Task: estimate the r²SCAN result for orthorhombic Ca$_2$RhO$_4$ (No. 55).
Answer: volumetric mass density 4.78 g/cm³

Q: What does r²SCAN give for MnPt12Al3 (P4/mmm)?
A: The mean atoms-in-molecules (AIM) charge on Mn is 1.12 e, the mean atoms-in-molecules (AIM) charge on Pt is -0.64 e and the mean atoms-in-molecules (AIM) charge on Al is 2.17 e.

Q: What does r2SCAN+rVV10 give for CeYH2I4 (P-6m2)?
A: The number of electrons in occupied 5p states per I atom is 5.2 and the I 5p-band center vs. VBM (occupied states) is -3.13 eV.

Q: What does r²SCAN give for rhombohedral Ca$_3$Gd$_4$O$_9$ (No. 146)?
A: The rigidity modulus is 42.0 GPa, the modulus of elasticity in tension is 113 GPa, the Poisson's ratio (μ) is 0.34, the volumetric mass density is 5.92 g/cm³, the incompressibility K is 118 GPa and the A$_U$ is 1.1.

Task: estimate the r²SCAN result for orthorhombic Ti$_3$C (No. 71).
Answer: real dielectric function ε$_1$(633 nm) 3.6 and imaginary relative permittivity (2nk) at 633 nm 18

Task: estimate the r²SCAN result for CsNbV2O8 (P21/m).
Answer: mean atoms-in-molecules (AIM) charge on Cs 0.92 e, mean atoms-in-molecules (AIM) charge on Nb 2.96 e, mean atoms-in-molecules (AIM) charge on V 2.28 e and mean atoms-in-molecules (AIM) charge on O -1.05 e

Task: estimate the r²SCAN result for monoclinic silver dithionate (AgSO$_3$) (No. 14).
Answer: principal EFG component V$_{zz}$ at the Ag site -4.89 ×10²¹ V/m², electric field gradient asymmetry η at the silver nucleus 0.65, principal EFG component V$_{zz}$ at the S site 0.82 ×10²¹ V/m², electric field gradient asymmetry η at the sulfur nucleus 0.44, absolute value of eQV_zz/h at the sulfur nucleus 1.37 MHz and highest-frequency S NQR line 0.709 MHz

Task: estimate the r2SCAN+rVV10 shifted to the HSE06 gap result for triclinic C$_{10}$H$_{11}$NO$_3$S (No. 2).
Answer: n(0) 1.76, optical permittivity ε$_{opt}$ 3.11, refractive index n (λ = 589 nm) 1.82, long-wavelength refractive-index anisotropy 0.303, birefringence at 589 nm 0.366 and V$_d$ 17